First-principles data

crystal & space group & system & method & result \\
\hline
Ti$_{6}$Si$_{2}$BC & C2/m, #12 & (001) plane strained biaxially by -1% & DFT-PBEsol & average DOS within approximately ±0.2 eV of the Fermi level 0.644 states/eV per atom; energy relative to the unstrained structure 2.787 meV atom⁻¹; mean in-plane normal stress in the tension-positive convention -3.358 GPa \\
Zr$_{2}$NbSiC$_{4}$ & P3m1, #156 & - & N12 & average DOS within approximately ±0.2 eV of the Fermi level 0.374 states/eV per atom \\
scandium hafnium nitride (ScHfN) & P$\bar{6}$m2, #187 & at 2.5 gigapascals & DFT-PBEsol & average DOS within approximately ±0.2 eV of the Fermi level 0.368 states/eV per atom \\
Zr-Cu-Sn compound ZrCu$_{2}$Sn & P6$_{3}$/mmc, #194 & - & SCAN & average DOS within approximately ±0.2 eV of the Fermi level 0.199 states/eV per atom \\